DFT results

With r2SCAN+U with 0 eV on Mn, we obtain for 4H-BaMnO3 [P6_3/mmc, hexagonal] (u: Mn 0) a free energy change from *OH to *O of 2.10 eV and a Gibbs free energy of OH adsorption of 1.12 eV.